Compound & Symmetry & Method & Result \\
\hline
RbCuNpS3 & Cmcm & r2SCAN & computed least direct gap 0.94 eV \\
Sn$_2$Ir$_2$Sr & P4/nmm & r2SCAN & net magnetic moment 0.00 μB/atom \\